DFT results

According to r2SCAN, an O atom (bonded to 3 Ga; 3.78 Å from the defect) at an O vacancy holding two H (charge +2; as one H on metal and a hydroxyl; the missing O was bonded to 3 In and 1 Ga; nearest metals In at 2.0 Å, In at 2.2 Å, Ga at 2.4 Å, In at 2.8 Å and In at 3.8 Å) in amorphous In-Ga oxide (In:Ga = 1:1) (remark: not checked against measurements; a learned potential made the glass; without the cell's charged background, about 0.2 eV higher per unit of positive charge; with the core hole its sign may differ) has an O 1s XPS binding energy shift (initial-state approximation) referenced to the mean of all O sites in the defect-free film of -0.12 eV and an initial-state O 1s core-level shift (CLS) from the same atom's binding energy in the pristine structure of 0.07 eV.
At the PBEsol ΔSCF on r²SCAN+rVV10 geometries level, a surface Ta atom (bonded to H and 5 N; 0.5 Å below the adsorbate-free surface's top heavy atom) beside reacted HI (split into I (on Ta) and H (on Ta)) on bare cubic TaN(100), distorted (coverage 0.65 per nm²) (remark: its lab check passed, but had no case like this; the thin slab distorts; the surface is metastable, as it has a lower form; the slab is probably too thin, so it may be 0.4 eV off; its calibration, in a metal, may not carry over; other products may be lower) shows a BE(Ta 4f7/2) relative to the Fermi edge with single-line experimental calibration of 23.59 eV.
At the PBEsol ΔSCF on r²SCAN+rVV10 geometries level, a surface O atom (bonded to 2 H and Hf; donating an H bond to O; 0.1 Å below the adsorbate-free surface's top heavy atom) beside reacted SiI4 (split into I3Si (on O) and I (on Hf)) on a-HfO2 functionalized with OH at 6.7 groups/nm² (adsorbed at an areal density of 0.84/nm²) (remark: its lab check passed, but had no case like this; one small patch, and a learned potential made the glass; other products may be lower) shows an O 1s core ionization energy (relative to the vacuum level of the surface with no adsorbate, calibrated using one experimental peak) of 538.35 eV and an O 1s CLS relative to the substrate component of 3.84 eV.
At the r²SCAN-D4//ωB97X-D3(BJ) level, the homogeneous gas-phase protolytic reaction between MoOCl3F and HF producing MoOCl2F2 and HCl (remark: the same calculation in ωB97M-V missed its lab check on transition metals' reaction enthalpies) shows a reaction enthalpy ΔHr (298 K) of -23.1 kJ mol⁻¹.